First-principles data

At the HSE06 level, a phosphorus-for-selenium substitution (site 1 of 2) in Li2NaKSe2 (P4mm, no. 99) (25% P doping, +1% biaxial strain in the (001) plane) shows a computed largest spacing between adjacent energy levels near the Fermi level of 1.871 eV, a computed energy of the lowest unoccupied state relative to the highest occupied state of 0.000 eV, a total spin moment ms of the cell of 1 μB and a highest spin moment of any atom of 0.331 μB.
At the PW91 level, Pt substituting for Ru in RuAu4 (R-3m) (under +1.5% of biaxial strain in the (0001) plane ({111} on the underlying cubic axes), 25% Pt) shows a density of states within about 0.4 eV of the Fermi energy of 0.713 states/eV per atom, a spin polarization near EF of -5.44 %, a total spin moment ms of the cell of 2.02 μB and a highest spin moment of any atom of 0.606 μB.
At the PBE+D3(BJ) level, a bismuth-for-molybdenum substitution (site 3 of 3) in Mo3WS6Se2 (Cm, no. 8) (substitution level 1/6) shows a ΔE_sub of 6.12 eV.
According to TPSS, a neutral Sn vacancy (site 2 of 2) in SnGe2 (P3m1) (24-atom cell) has a density of states within about 0.4 eV of the Fermi energy of 0.235 states/eV per atom.
According to SCAN, Sn2CuAu (P3m1, no. 156) (remark: doubtful: it includes the strain energy of another functional's geometry) has a ΔHf of -0.16 eV/atom.
According to HSE06, a manganese-for-silver substitution in CuAgBr2 (R3m, no. 160) (substitution level 1/7) (remark: doubtful: differences from other cells or methods may come from unequal k-meshes, smearings or other settings) has a total spin moment ms of the cell of 6 μB and a highest spin moment of any atom of 4.552 μB.
At the PBE+D3(BJ) level, CdSrSbF(100) (P4/nmm, no. 129) (4.4 Å thin film) shows an EA of 3.21 eV.
According to PBEsol, InScN2(11-20) (P3m1, no. 156) (3.5 Å thin film) has an average nearest-neighbor distance of 2.017 angstrom, a height difference between the highest and lowest nuclei in the film of 2.085 angstrom and a shortest interatomic contact of 1.992 angstrom.
According to r2SCAN+rVV10, a two-dimensional crystal of Bi4S3Te3 (Cm, no. 8) (1 layer thick) (remark: doubtful) has an EA of 4.25 eV.
According to vdW-DF-cx, Mn substituting for Cu in CuGaSiO4 (Cc) (1 in 6) (remark: doubtful: the moment doesn't fit the electron count, so bands are partly filled on this k-mesh) has a computed largest spacing between adjacent energy levels near the Fermi level of 0.581 eV and a computed energy of the lowest unoccupied state relative to the highest occupied state of 0.000 eV.
At the revPBE level, a neutral tantalum-on-aluminum antisite in alumotantite (aluminum tantalate) (48 atoms/cell) shows a computed largest spacing between adjacent energy levels near the Fermi level of 2.597 eV and a computed energy of the lowest unoccupied state relative to the highest occupied state of 0.180 eV.
At the LDA level, GeSiP2 (Cm) (remark: doubtful: the gap is so narrow that the bands may be inverted) shows a me* of 0.31 mₑ.
According to LDA, In6N2As3Sb (P3m1, no. 156) has a cell length a of 4.025 angstrom and a c-axis length of 20.37 angstrom.
According to r2SCAN, a neutral Nb vacancy in Nb3Sb (Pm-3n) (32-atom cell, Nb-rich) has a defect formation energy of 2.58 eV.
According to PBE+D3(BJ), a two-dimensional crystal of O3I (P-1, no. 2) (2L) has an EA of 6.15 eV.
According to r2SCAN, C54 titanium digermanide(001) (8.7 Å thin film) has a computed energy band gap of 0.00 eV. As measured, bulk TiGe2 (Fddd) has a band gap of 0 eV (metallic, no gap).
At the PET-OMAD-S (machine-learned potential) level, 1T-palladium ditelluride shows a ΔHf of -0.34 eV/atom. Experiment gives it a formation enthalpy of -75.75 kJ/mol, or -0.2617 eV/atom (298.15 K, solution calorimetry).
According to r2SCAN, a sulfur-for-arsenic substitution in Rb3As (rubidium arsenide) (P63/mmc, no. 194) (substitution level 1/6) has a density of states within about 0.4 eV of the Fermi energy of 0.138 states/eV per atom.
At the r2SCAN level, a two-dimensional crystal of CdI2 (cadmium iodide) (with +2.25% equibiaxial strain applied in the sheet plane) shows an ionization potential of 6.74 eV.
According to PBEsol, Li3NaC2O6 (C2/m, no. 12) has an average electronic part of the relative permittivity of 2.467 and an orientationally averaged refractive index in the long-wavelength limit of 1.571.
According to PBEsol+D3(BJ), SnGeS2Se2 (C2) (remark: doubtful) has a hole eff. mass (directional harmonic avg.) of 0.702 mₑ.
At the PET-OMat-S (machine-learned potential) level, a neutral vacant strontium site in Al4Sr (I4/mmm, no. 139) (45-atom cell, Al-rich growth conditions) shows a defect formation energy of 1.36 eV.
At the HSE06@PBE level, a neutral arsenic-on-zinc antisite in ZnK4As2 (R-3m, no. 166) (28 atoms/cell) shows a computed energy of the lowest unoccupied state relative to the highest occupied state of 0.958 eV, a total spin moment ms of the cell of 1 μB and a highest spin moment of any atom of 0.132 μB.
According to HSE06, Zn4TeS3 (P-43m) has a computed energy band gap of 2.33 eV.